First-principles data

Formula; Space group; Case; Theory; Remark; Surface energy [J/m^2]
GaInS3; R3c, No. 161; (11-20) face, thickness t = 6.4 Å; r²SCAN+D3(BJ); -; 0.5
ScSi2V; Pmc21, No. 26; (010) face, thickness t = 5.0 Å; PET-OMat-S (machine-learned potential); -; 1.6
C2WZr; P-6m2, No. 187; (11-20) face, thickness t = 4.6 Å; PBEsol; -; 2.8
BiGa2In2P3; Cm, No. 8; (010) face, thickness t = 4.1 Å; MACE-MPA-0 (machine-learned potential); -; 0.4
CoGeNiSi; Pmn21, No. 31; (010) face, thickness t = 10.7 Å; PBE; -; 2.1
ordered GeS0.75Se1.25; C2, No. 5; (100) face, thickness t = 10.2 Å; PBE; -; 0.3
CSi3; R3m, No. 160; (11-20) face, thickness t = 9.9 Å; PET-OMat-S (machine-learned potential); -; 0.8
Ta2BP; R-3m; (11-20) surface, 10.0 Å film; r²SCAN+rVV10; -; 2.8
monoclinic GaInO3; C2/m, No. 12; (100) face, thickness t = 12.7 Å; PBEsol; -; 0.5
C3Si5; R3m; (11-20) surface, 6.4 Å film; PBE; -; 1.4
rock-salt lead selenide; Fm-3m, No. 225; (001) face, thickness t = 18.5 Å; PBEsol; -; 0.2
CaCo2As2; I4/mmm; (100) surface, 4.0 Å film; PET-OMat-S (machine-learned potential); -; 0.9
MoN2Nb; P-6m2, No. 187; (11-20) face, thickness t = 4.4 Å; PBE; -; 1.8
As3Ga2In; Imm2, No. 44; (010) face, thickness t = 6.2 Å; PBEsol; doubtful: it includes the strain energy of another functional's geometry; 0.7
BN (boron nitride); F-43m, No. 216; (110) face, thickness t = 7.6 Å; SevenNet-l3i5 (machine-learned potential); -; 2.2
chalcopyrite AgGaSe2; I-42d; (110) surface, 4.3 Å film; AM05; doubtful: it includes the strain energy of another functional's geometry; 0.3
Mn (manganese); P4132, No. 213; (001) face, thickness t = 5.9 Å; LDA; doubtful; 3.9
ordered AlAs0.8Sb0.2; I-4m2, No. 119; (100) face, thickness t = 6.1 Å; MACE-MPA-0 (machine-learned potential); -; 0.6
B2 CoAl; Pm-3m; (110) surface, 6.0 Å film; PBE; -; 2.2
AlB2-type ZrB2; P6/mmm; (11-20) surface, 9.4 Å film; WC; doubtful: it includes the strain energy of another functional's geometry; 3.8
hcp Rh; P63/mmc; (10-11) surface, 10.4 Å film; LDA; doubtful: it includes the strain energy of another functional's geometry; 2.7
CsI3 (cesium triiodide); Pnma, No. 62; (001) face, thickness t = 10.1 Å; optB88-vdW; -; 0.2
CdHg4Se4Te; Imm2; (010) surface, 9.0 Å film; PBE+D3(BJ); doubtful: it includes the strain energy of another functional's geometry; 0.3
δ-TiH2; Fm-3m; (110) surface, 10.8 Å film; RPBE; doubtful: it includes the strain energy of another functional's geometry; 1.6
AlInO3; R3c, No. 161; (11-20) face, thickness t = 5.2 Å; PBEsol+D3; doubtful: it includes the strain energy of another functional's geometry; 1.7
GeMg5; R32, No. 155; (10-10) face, thickness t = 7.8 Å; PBEsol; doubtful: it includes the strain energy of another functional's geometry; 0.7
CuInNi; P3m1, No. 156; (11-20) face, thickness t = 8.4 Å; PBE; doubtful: it includes the strain energy of another functional's geometry; 1.0
hexagonal close-packed ruthenium; -; (0001) face, thickness t = 17.2 Å; MACE-MPA-0 (machine-learned potential); -; 2.7
ordered Mg0.4Zn0.6S0.6Se0.4; R3m, No. 160; (11-20) face, thickness t = 7.9 Å; SevenNet-0 (machine-learned potential); -; 0.4
rutile tin dioxide; P42/mnm, No. 136; (001) face, thickness t = 8.0 Å; PBEsol; -; 2.1
FeS4Ti2; C2/m, No. 12; (001) face, thickness t = 15.2 Å; MACE-MPA-0 (machine-learned potential); -; 1.3
KYS2; R-3m; (11-20) surface, 10.1 Å film; r²SCAN+D3(BJ); -; 0.9